Simulation summary

1. interstitially O-doped (110) twin boundary in MnP-type NiSi, 1.47 solute atoms per nm²: r2SCAN (remark: not checked against measurements) segregation energy from the same sort of site in bulk NiSi (negative if bound) (most stable site) -0.76 eV